Calculations on the mean spectrum of 32 random O atoms in amorphous phase of InGaZnO4 (3 K/ps quench) (defect-free, 1 eV broadening, energy scale calibrated to ZnO's measured peak) with r2SCAN with a full core hole (remark: such values missed their lab check; a learned potential made the glass) yield an onset of the O K-edge absorption (where the cross-section reaches 0.25 Mb) of 532.12 eV, a centroid of the O K-edge absorption (over 528 to 548 eV) of 538.52 eV and a peak energy of the O K-edge absorption (the only peak) of 534.4 eV.